Calculated properties

ordered Mg0.125Cd0.875O (space group P3m1) | r2SCAN meta-GGA | lattice thermal conductivity along a at 300 K by the Boltzmann equation in r2SCAN: 5.65 W/(m K) | lattice thermal conductivity along b at 300 K by the Boltzmann equation in r2SCAN: 5.65 W/(m K) | lattice thermal conductivity along c at 300 K by the Boltzmann equation in r2SCAN: 7.75 W/(m K) | free path beyond which half of the heat is carried at 300 K by the Boltzmann equation in r2SCAN: 32.2 nm | mean lattice thermal conductivity with one isotope of each element at 300 K by the Boltzmann equation in r2SCAN: 6.52 W/(m K) | share of the heat-carrying phonons' scattering that is by four-phonon collisions at 300 K by the Boltzmann equation in r2SCAN: 18.2 %
SmZnAsO (space group P4/nmm) | r2SCAN meta-GGA | lattice thermal conductivity along a at 300 K by the Boltzmann equation in r2SCAN: 7.73 W/(m K) | lattice thermal conductivity along b at 300 K by the Boltzmann equation in r2SCAN: 7.73 W/(m K) | lattice thermal conductivity along c at 300 K by the Boltzmann equation in r2SCAN: 2.90 W/(m K) | free path beyond which half of the heat is carried at 300 K by the Boltzmann equation in r2SCAN: 19.6 nm | mean lattice thermal conductivity with one isotope of each element at 300 K by the Boltzmann equation in r2SCAN: 6.21 W/(m K) | share of the heat-carrying phonons' scattering that is by four-phonon collisions at 300 K by the Boltzmann equation in r2SCAN: 8.0 %
Cu2GaAlTe4 (space group I-4) | r²SCAN+rVV10 | lattice thermal conductivity along a at 300 K by the Boltzmann equation in r2SCAN: 12.23 W/(m K) | lattice thermal conductivity along b at 300 K by the Boltzmann equation in r2SCAN: 12.23 W/(m K) | lattice thermal conductivity along c at 300 K by the Boltzmann equation in r2SCAN: 12.12 W/(m K) | free path beyond which half of the heat is carried at 300 K by the Boltzmann equation in r2SCAN: 281.6 nm | mean lattice thermal conductivity with one isotope of each element at 300 K by the Boltzmann equation in r2SCAN: 12.45 W/(m K) | share of the heat-carrying phonons' scattering that is by four-phonon collisions at 300 K by the Boltzmann equation in r2SCAN: 16.2 %
PrInO3 perovskite | r2SCAN meta-GGA | lattice thermal conductivity along a at 300 K by the Boltzmann equation in r2SCAN: 3.95 W/(m K) | lattice thermal conductivity along b at 300 K by the Boltzmann equation in r2SCAN: 3.60 W/(m K) | lattice thermal conductivity along c at 300 K by the Boltzmann equation in r2SCAN: 3.95 W/(m K) | free path beyond which half of the heat is carried at 300 K by the Boltzmann equation in r2SCAN: 36.5 nm | mean lattice thermal conductivity with one isotope of each element at 300 K by the Boltzmann equation in r2SCAN: 3.84 W/(m K) | share of the heat-carrying phonons' scattering that is by four-phonon collisions at 300 K by the Boltzmann equation in r2SCAN: 14.9 %
Li2CaGeO4 (space group I-42m) | r²SCAN+rVV10 | lattice thermal conductivity along a at 300 K by the Boltzmann equation in r2SCAN: 10.08 W/(m K) | lattice thermal conductivity along b at 300 K by the Boltzmann equation in r2SCAN: 10.08 W/(m K) | lattice thermal conductivity along c at 300 K by the Boltzmann equation in r2SCAN: 6.66 W/(m K) | free path beyond which half of the heat is carried at 300 K by the Boltzmann equation in r2SCAN: 22.5 nm | mean lattice thermal conductivity with one isotope of each element at 300 K by the Boltzmann equation in r2SCAN: 9.15 W/(m K) | share of the heat-carrying phonons' scattering that is by four-phonon collisions at 300 K by the Boltzmann equation in r2SCAN: 10.5 %
Li2SnSeS2 (space group Cmc21) | r²SCAN+rVV10 | lattice thermal conductivity along a at 300 K by the Boltzmann equation in r2SCAN: 4.78 W/(m K) | lattice thermal conductivity along b at 300 K by the Boltzmann equation in r2SCAN: 5.01 W/(m K) | lattice thermal conductivity along c at 300 K by the Boltzmann equation in r2SCAN: 6.89 W/(m K) | free path beyond which half of the heat is carried at 300 K by the Boltzmann equation in r2SCAN: 81.7 nm | mean lattice thermal conductivity with one isotope of each element at 300 K by the Boltzmann equation in r2SCAN: 5.69 W/(m K) | share of the heat-carrying phonons' scattering that is by four-phonon collisions at 300 K by the Boltzmann equation in r2SCAN: 13.0 %
In2SnTe (space group I-42d) | r²SCAN+rVV10 | lattice thermal conductivity along a at 300 K by the Boltzmann equation in r2SCAN: 4.12 W/(m K) | lattice thermal conductivity along b at 300 K by the Boltzmann equation in r2SCAN: 4.12 W/(m K) | lattice thermal conductivity along c at 300 K by the Boltzmann equation in r2SCAN: 3.66 W/(m K) | free path beyond which half of the heat is carried at 300 K by the Boltzmann equation in r2SCAN: 100.8 nm | mean lattice thermal conductivity with one isotope of each element at 300 K by the Boltzmann equation in r2SCAN: 3.99 W/(m K) | share of the heat-carrying phonons' scattering that is by four-phonon collisions at 300 K by the Boltzmann equation in r2SCAN: 22.0 %
Zn2ZrO4 (space group C2/m) | r2SCAN meta-GGA | lattice thermal conductivity along a at 300 K by the Boltzmann equation in r2SCAN: 8.30 W/(m K) | lattice thermal conductivity along b at 300 K by the Boltzmann equation in r2SCAN: 13.58 W/(m K) | lattice thermal conductivity along c at 300 K by the Boltzmann equation in r2SCAN: 11.91 W/(m K) | free path beyond which half of the heat is carried at 300 K by the Boltzmann equation in r2SCAN: 55.1 nm | mean lattice thermal conductivity with one isotope of each element at 300 K by the Boltzmann equation in r2SCAN: 11.27 W/(m K) | share of the heat-carrying phonons' scattering that is by four-phonon collisions at 300 K by the Boltzmann equation in r2SCAN: 8.2 %
KLiTe (space group P4/nmm) | r2SCAN meta-GGA | lattice thermal conductivity along a at 300 K by the Boltzmann equation in r2SCAN: 2.82 W/(m K) | lattice thermal conductivity along b at 300 K by the Boltzmann equation in r2SCAN: 2.82 W/(m K) | lattice thermal conductivity along c at 300 K by the Boltzmann equation in r2SCAN: 1.47 W/(m K) | free path beyond which half of the heat is carried at 300 K by the Boltzmann equation in r2SCAN: 17.1 nm | mean lattice thermal conductivity with one isotope of each element at 300 K by the Boltzmann equation in r2SCAN: 2.46 W/(m K) | share of the heat-carrying phonons' scattering that is by four-phonon collisions in r2SCAN at 300 K: 17.3 %
CuHg2GaS4 (space group I-4) | r2SCAN meta-GGA | lattice thermal conductivity along a at 300 K by the Boltzmann equation in r2SCAN: 0.90 W/(m K) | lattice thermal conductivity along b at 300 K by the Boltzmann equation in r2SCAN: 0.90 W/(m K) | lattice thermal conductivity along c at 300 K by the Boltzmann equation in r2SCAN: 0.87 W/(m K) | free path beyond which half of the heat is carried at 300 K by the Boltzmann equation in r2SCAN: 23.4 nm | mean lattice thermal conductivity with one isotope of each element at 300 K by the Boltzmann equation in r2SCAN: 0.89 W/(m K) | share of the heat-carrying phonons' scattering that is by four-phonon collisions at 300 K by the Boltzmann equation in r2SCAN: 36.6 %
ordered Mg0.5Hg0.5Se (space group Pmn21) | r2SCAN meta-GGA | lattice thermal conductivity along a at 300 K by the Boltzmann equation in r2SCAN: 1.17 W/(m K) | lattice thermal conductivity along b at 300 K by the Boltzmann equation in r2SCAN: 0.53 W/(m K) | lattice thermal conductivity along c at 300 K by the Boltzmann equation in r2SCAN: 0.93 W/(m K) | free path beyond which half of the heat is carried at 300 K by the Boltzmann equation in r2SCAN: 8.8 nm | mean lattice thermal conductivity with one isotope of each element at 300 K by the Boltzmann equation in r2SCAN: 0.89 W/(m K) | share of the heat-carrying phonons' scattering that is by four-phonon collisions at 300 K by the Boltzmann equation in r2SCAN: 34.3 %
Ba3Hf2O7 (space group I4/mmm) | r2SCAN meta-GGA | lattice thermal conductivity along a at 300 K by the Boltzmann equation in r2SCAN: 5.06 W/(m K) | lattice thermal conductivity along b at 300 K by the Boltzmann equation in r2SCAN: 5.06 W/(m K) | lattice thermal conductivity along c at 300 K by the Boltzmann equation in r2SCAN: 2.67 W/(m K) | free path beyond which half of the heat is carried at 300 K by the Boltzmann equation in r2SCAN: 17.1 nm | mean lattice thermal conductivity with one isotope of each element at 300 K by the Boltzmann equation in r2SCAN: 4.27 W/(m K) | share of the heat-carrying phonons' scattering that is by four-phonon collisions at 300 K by the Boltzmann equation in r2SCAN: 15.6 %